Calculated properties

* Si-I, Sc$_{i}$, charge 0, spin 3/2, about Td symmetry, nucleus: Sc with 10 Si at 2.50 to 2.79 Å, part of the defect and with the most spin: HSE06 (remark: not checked against measurements; the ground state is unsure; sensitive to the k-mesh) quadrupole coupling eQVzz/h of ⁴⁵Sc 0.00 MHz